DFT results

With PBE+D3, we obtain for rocksalt zinc oxide (Fm-3m) a computed bandgap of 0.7 eV. When ZnO (wurtzite, P63mc) is measured, the band gap is 3.37 eV (bulk).

With GGA-PBEsol, we obtain for the (100) surface plane of B2Te5 (I4/m) (film thickness 4.0 Å) a computed bandgap of 0.0 eV.